Computed values

We ran r2SCAN meta-GGA on the dilute limit of V doping in cubic elemental tantalum (Im$\bar{3}$m, No. 229) and found that its ΔH$_{sol}$(V on Ta site) is 0.14 eV, its Ta-site substitutional solution enthalpy of V at solute saturation is 0.34 eV and its change in supercell volume on replacing one tantalum atom with vanadium is -3.3 Å³.